Computed values

We ran PBEsol on HSE06 geometries on a C atom occupying an Al lattice site neighboring a Zr atom occupying an Al lattice site in alpha-Al2O3 (charge +1, spin 1/2, about C3 symmetry, nucleus: Al with 6 O at 1.84 to 1.96 Å, 2.96 Å from the atom with the most spin, mean of 3 alike) (remark: this charge is never the stable one) and found that its ²⁷Al quadrupolar coupling constant is 5.33 MHz and its net spin within the atom's Voronoi cell is 0.003 electrons.

When a B atom occupying an Al lattice site neighboring a N self-interstitial in AlN (aluminum nitride) (charge +2, spin 1/2, about Cs symmetry, nucleus: Al with 4 N at 1.85 to 1.94 Å, 2.74 Å from the atom with the most spin, mean of 2 alike) is calculated with DD-PBE0 on HSE06 geometries, the ²⁷Al quadrupolar coupling constant is 8.62 MHz and the net spin within the atom's Voronoi cell is 0.018 electrons.